Calculated properties

Calculations on a pair made of C at the B position and a N vacancy in h-boron nitride (at the measured lattice, charge -1, spin 1/2, about C1 symmetry, nucleus: B with 3 N at 1.46 to 1.56 Å, 3.03 Å from the atom with the most spin) with r2SCAN on HSE06 geometries (remark: this charge is never the stable one) yield a ¹¹B nuclear quadrupole coupling eQV_zz/h of 3.19 MHz and a net spin within the atom's Voronoi cell of 0.020 electrons.